DFT results

hexagonal W-Pb compound WPb2(0001) (P6222), 7.6-Å-thick slab
functional: PET-OMAD-S (machine-learned potential)
surface energy σ: 0.63 J m-2

SrCd2As2 (P-3m1), (10-11) surface, 3.4 Å film
functional: PET-OMat-S (machine-learned potential)
surface energy σ: 0.44 J m-2